Simulation summary

Formula & System & Method & Remark & Vertical level above valence band of amorphous In3GaZn2O8 (charge 0 to -1) [eV] & Relaxation energy after the vertical transition (charge 0 to -1) [eV] & Mass-weighted displacement ΔQ between the charge states (0/-1) [amu^½ Å] \\
\hline
In on Hf's site near the interface of amorphous HfO2 on amorphous In3GaZn2O8 & 5.6 Å into the amorphous HfO2 from interface 2, at a site bonded to 6 O & HSE06 & one site in one model; a metastable level; this method missed its lab check & 2.53 & 1.41 & 5.7 \\